First-principles data

## dysprosium oxide (110) covered by Rb2PtC2 (10-10)
r²SCAN+rVV10 with HSE06 band edges results
remark: 4f levels left out
valence offset (film less substrate): 2.39 eV
conduction offset (film less substrate): -1.61 eV

## tetragonal Ga2Ta5Si (I4/mcm, no. 140)
r²SCAN+rVV10 results
work of adhesion to MgO(001) by r2SCAN+rVV10: 1.17 J/m²
wetting ratio with MgO(001) by r2SCAN+rVV10: 0.19